r2SCAN predicts that a C dangling bond (backed by three Si, a C adatom over a second-layer C) near the interface of SiO2 on the polar faces of 4H-SiC (0.5 Å into the amorphous SiO2 from interface 1, the Si face, (0001), of 4H-SiC against SiO2, total charge 0, reaction: C• + HF → C-F + H) (remark: one path at one site in one model; a route with other bond changes is lower; the released atom ends up bonded, not free; an end point may not be fully relaxed; more than one step, with one saddle converged; the path dips below its start; only H's modes are counted; not checked against measurements) has a ZPE correction to the forward barrier (H) of -0.115 eV, a zero-point energy correction to the forward activation energy, with deuterium of -0.082 eV, a zero-point energy correction to the reverse barrier for hydrogen of -0.074 eV, a ΔE_ZPE,rev (D) of -0.052 eV, a ZPE(final state) − ZPE(initial state), H isotope of -0.042 eV and a difference in zero-point energy between products and reactants, with deuterium of -0.029 eV.

r2SCAN gives a normal Si-Si bond in the near-interface region of SiO2 on (001)-oriented Si (model 2) (1.9 Å into the Si from interface 1, total charge 0, reaction: Si-Si + HCl → Si-Cl + H-Si) (remark: one path at one site in one model; only H's modes are counted; not checked against measurements) a ZPE correction to the forward barrier (H) of -0.078 eV, a zero-point energy correction to the forward activation energy, with deuterium of -0.055 eV, a zero-point energy correction to the reverse barrier for hydrogen of -0.086 eV, a ΔE_ZPE,rev (D) of -0.061 eV, a ZPE(final state) − ZPE(initial state), H isotope of 0.008 eV and a difference in zero-point energy between products and reactants, with deuterium of 0.006 eV.